DFT results

Within PET-OMAD-S (machine-learned potential), Ca1 In3 (Fm-3m, No. 225) is found to have a minimum optical phonon frequency ω<sub>min</sub> at the Γ point (imaginary modes negative) of 80.83 cm⁻¹.
Ga1 Si1 Sn1 Sr2 (Pm, No. 6) was studied in GGA-PBEsol, where its minimum optical phonon frequency ω<sub>min</sub> at the Γ point (imaginary modes negative) equals 78.14 cm⁻¹.
Fe1 Ni4 (Immm, No. 71) was studied in EAM (force field), where its minimum optical phonon frequency ω<sub>min</sub> at the Γ point (imaginary modes negative) equals 117.4 cm⁻¹.
Within GGA-PBEsol, Co1 Ni1 O2 Te2 (P4mm, No. 99) is found to have a minimum optical phonon frequency ω<sub>min</sub> at the Γ point (imaginary modes negative) of 43.30 cm⁻¹.
Within vdW-DF2, sodium fluoride (NaF) (I4/mmm, No. 139) (remark: doubtful: the pseudopotential, basis or grid may have caused an error) is found to have a minimum optical phonon frequency ω<sub>min</sub> at the Γ point (imaginary modes negative) of 127.1 cm⁻¹.
Within GGA-PBEsol, Mg2 P2 Sr1 (I4/mmm, No. 139) is found to have a minimum optical phonon frequency ω<sub>min</sub> at the Γ point (imaginary modes negative) of 56.81 cm⁻¹.
Ca2 Mg1 Ni2 (Immm, No. 71) was studied in GGA-PBEsol, where its minimum optical phonon frequency ω<sub>min</sub> at the Γ point (imaginary modes negative) equals 131.5 cm⁻¹.
O2 Rb2 Zn1 (I4/mmm, No. 139) was studied in DFT-LDA, where its minimum optical phonon frequency ω<sub>min</sub> at the Γ point (imaginary modes negative) equals 47.38 cm⁻¹.
B2 nickel monoaluminide (applied [001]–[110] shear of +4.5%) was studied in r²SCAN, where its minimum optical phonon frequency ω<sub>min</sub> at the Γ point (imaginary modes negative) equals 279.6 cm⁻¹.
C2 In3 (R-3m, No. 166) was studied in HSE, where its minimum optical phonon frequency ω<sub>min</sub> at the Γ point (imaginary modes negative) equals 38.27 cm⁻¹.
Ag1 Cl6 Ta1 (R-3, No. 148) (P = 1 GPa) was studied in PET-OMAD-S (machine-learned potential), where its minimum optical phonon frequency ω<sub>min</sub> at the Γ point (imaginary modes negative) equals 52.50 cm⁻¹.
Within PET-OMat-S (machine-learned potential), gadolinium nickelate (GdNiO<sub>3</sub>) (R-3c, No. 167) is found to have a minimum optical phonon frequency ω<sub>min</sub> at the Γ point (imaginary modes negative) of 26.23 cm⁻¹.
Within GGA-PBEsol, Al3As2Sb (I-4m2) is found to have a minimum optical phonon frequency ω<sub>min</sub> at the Γ point (imaginary modes negative) of 67.11 cm⁻¹.
Within HSE, Au1 Cs2 H6 Sc1 (Cm, No. 8) is found to have a minimum optical phonon frequency ω<sub>min</sub> at the Γ point (imaginary modes negative) of 35.48 cm⁻¹.
Within MACE-MPA-0 (machine-learned potential), N4 Sc3 Ti1 (Cmmm, No. 65) is found to have a minimum optical phonon frequency ω<sub>min</sub> at the Γ point (imaginary modes negative) of 118.0 cm⁻¹.
low-pressure magnesium boronitride was studied in rVV10, where its minimum optical phonon frequency ω<sub>min</sub> at the Γ point (imaginary modes negative) equals 52.07 cm⁻¹.
Within optPBE-vdW, Ga1 In1 Ir2 (P4/mmm, No. 123) is found to have a minimum optical phonon frequency ω<sub>min</sub> at the Γ point (imaginary modes negative) of 54.98 cm⁻¹.
SnZrCl6 (R-3) was studied in GGA-PBEsol, where its minimum optical phonon frequency ω<sub>min</sub> at the Γ point (imaginary modes negative) equals 51.57 cm⁻¹, its average electronic part of the relative permittivity equals 4.825 and its long-wavelength index of refraction (isotropic average) equals 2.197.
Ba1 F6 Fr2 Sr1 (Fm-3m, No. 225) (-1% isotropic strain within the (111) plane) was studied in GGA-PBEsol, where its minimum optical phonon frequency ω<sub>min</sub> at the Γ point (imaginary modes negative) equals -73.96 cm⁻¹.
Within PET-MAD-S 1.6 (machine-learned potential), Cd1 Se1 Te1 Zn1 (P3m1, No. 156) (-4.5% isotropic strain within the (0001) plane) is found to have a minimum optical phonon frequency ω<sub>min</sub> at the Γ point (imaginary modes negative) of 21.71 cm⁻¹.
Within rVV10, hydrogen bromide phase III (Cmc2<sub>1</sub>, No. 36) (P = 1.5 GPa) is found to have a minimum optical phonon frequency ω<sub>min</sub> at the Γ point (imaginary modes negative) of 59.16 cm⁻¹.
Within PET-MAD-S 1.6+D3(BJ) (machine-learned potential), Br1 H2 La1 (R-3m, No. 166) is found to have a minimum optical phonon frequency ω<sub>min</sub> at the Γ point (imaginary modes negative) of 42.21 cm⁻¹.
Within vdW-DF, Al2 Se1 Te3 Tl2 (P3m1, No. 156) is found to have a minimum optical phonon frequency ω<sub>min</sub> at the Γ point (imaginary modes negative) of 10.39 cm⁻¹.
Within GGA-PBEsol, Al3 As4 In1 (P-43m, No. 215) (P = 6 GPa) is found to have a minimum optical phonon frequency ω<sub>min</sub> at the Γ point (imaginary modes negative) of 50.74 cm⁻¹, an average electronic part of the relative permittivity of 10.05, a long-wavelength index of refraction (isotropic average) of 3.170 and a n<sub>e</sub> − n<sub>o</sub> of 0.000.